First-principles data

(112̄0) Zn₃SSe₂ surface (P3m1, trigonal), 8.0-Å-thick slab | HSE06@PBE | calculated E_gap: 2.99 eV
Zn₂LiAu (Fm3̄m, cubic), neutral Au antisite on the Li site (Au_{Li}), 32-atom simulation cell | DFT (PBE) | average outward displacement of the defect's nearest neighbors: 0.003 angstrom | maximum displacement of a host atom from its unrelaxed position: 0.071 angstrom